DFT results

crystal & space group & case & theory & remark & result \\
\hline
CsHg2GaSe4 & I222 & - & PET-OMAD-S (machine-learned potential) & - & E_form -0.6 eV atom⁻¹ \\
ZrMoTi2Si4 & Pm & - & GGA-PBEsol & - & Debye temperature from elastic constants 561.4 K \\
Au2Al3 & P-3m1 & - & GGA-PBEsol & - & lowest zone-center optical phonon frequency (negative if imaginary) 40.49 cm⁻¹ \\
Ga2TeS & P63mc & (0001) in-plane biaxial strain of +0.8% & r2SCAN+D4 & - & calculated E_gap 1.0 eV \\
AgRhGeS4 & Imma & - & r2SCAN+rVV10+SOC & doubtful: it includes the strain energy of another functional's geometry & E_form -0.6 eV atom⁻¹ \\
Mg3ZnSe4 & R-3m & - & DFT-LDA & - & cell volume per atom 20 Å^3/atom \\
CuF3 & P6322 & - & PET-MAD-S 1.6 (machine-learned potential) & - & lowest zone-center optical phonon frequency (negative if imaginary) 164.9 cm⁻¹ \\
Hf2NbZn & P4/mmm & - & PET-OMAD-S (machine-learned potential) & - & B0 109 GPa \\
ScInS3 & P21/m & [010] axis strained by +1.5%, remaining dimensions unchanged & mBEEF & - & calculated direct band gap 2.360 eV \\
SrCa2O3 & P-3m1 & at p = 3 GPa & GGA-PBEsol & - & static relative permittivity 16 \\
Nb4Co & Fmmm & - & GGA-PBEsol & without LO-TO splitting & top zone-centre optical mode 246 cm⁻¹ \\
Mg2Hf2GeO8 & C2 & - & MACE-MPA-0+D3(BJ) (machine-learned potential) & - & E_form -3.0 eV atom⁻¹ \\